First-principles data

formula  case  method  Wiberg index of the scissile B–N bond to the leaving group  IAO partial charge of the central B [e]  IAO partial charge of the leaving nitrogen atom [e]  bond order (Wiberg) of the nascent B–O bond
first transition state in the aqueous cleavage of the B-N bond of B(NH2)(OH)-NHB(NH2)2 (a cluster model of boron nitride) by H3PO4  3 further explicit waters, etchant at 1 mol/L, associative path; at this point: B-O forms and H transfer  ωB97M-V/SMD//B3LYP-D4  1.03  0.85  -0.84  0.22